Simulation summary

| Formula | Symmetry | Case | Theory | Remark | Result | experimental value |
|---|---|---|---|---|---|---|
| Al4In3As7 | Cm | H_i⁰ defect, 42 atoms/cell | HSE06 hybrid DFT | doubtful: a missing or small moment may come from starting with too little spin, or none | theoretical widest gap near the Fermi level 1.436 eV; theoretical gap between filled and empty levels 0.000 eV | - |
| ordered AlTe0.5Se0.5 | P3m1 | Zn_Al defect (site 2 of 4), 1-in-16 replacement | PBEsol+D3(BJ) | doubtful: the moment doesn't fit the electron count, so bands are partly filled on this k-mesh | theoretical widest gap near the Fermi level 0.539 eV; theoretical gap between filled and empty levels 0.000 eV | - |
| ordered inverse spinel TiZn2O4 | - | Mo_Ti defect, 1-in-4 replacement | DD-r²SCANH | doubtful | theoretical widest gap near the Fermi level 2.385 eV | undoped TiZn2O4 (cubic inverse spinel, Fd-3m): optical gap 3.56 eV (direct Tauc plot, phase assigned within multiphase powder, diffuse reflectance Tauc plot) |
| Cu2Mg2Ba3Sb4 | P-3m1 | V_Sb⁰ defect (4-fold site), 44 atoms/cell | r2SCAN meta-GGA | - | theoretical widest gap near the Fermi level 0.395 eV; theoretical gap between filled and empty levels 0.000 eV | - |